DFT results

MoTi₅ (space group #2), neutral missing Mo atom, supercell of 36 atoms / DFT-PBEsol / density of states within about 0.4 eV of the Fermi level: 1.370 states/eV per atom
LaCa₄B₃O₁₀ (space group #8), Cl substitutional on O (site 2 of 6), substitution level 1/20 / DFT (LDA) (remark: doubtful: it includes the strain energy of another functional's geometry) / substitution energy: 5.49 eV
RhFeCr₂N (space group #123), neutral missing Fe atom, 30-atom host supercell, chemical potentials taken from the elemental phases / DFT-PBEsol (remark: doubtful) / formation energy: 1.28 eV
AuSrSbSe₃ (space group #11), neutral missing Sb atom, supercell of 24 atoms / DFT-r2SCAN / mean outward shift of the defect site's first shell of neighbours: 0.023 Å / largest shift of a host atom: 0.285 Å
Pd₅Pt₂Fe₂(010) surface (space group #12), 5.7 Å thick film / DFT-r2SCAN / surface energy: 1.95 J/m²
WN₂(10-11) surface (space group #181), 11.9 Å thick film / DFT-PBEsol / ionization potential: 4.96 eV
VTiZr₃N₅ (space group #44) / DFT-HSE06 (remark: not the ground state; doubtful: it includes the strain energy of another functional's geometry) / formation energy: -1.72 eV per atom
PtTa(001) surface (space group #51), 14.9 Å thick film / DFT-PBEsol / work function: 4.20 eV